First-principles data

Within PBE+D3(BJ), a neutral native Al interstitial in Al4Se3S in P3m1 (32-atom supercell) is found to have a computed highest occupied to lowest unoccupied eigenvalue gap of 0.000 eV and a computed largest spacing between adjacent energy levels near the Fermi level of 0.215 eV.